With r2SCAN+rVV10, we obtain for monoclinic PdS6F2 (C2/m) a harmonic mean of the directional hole effective masses of 1.245 m0.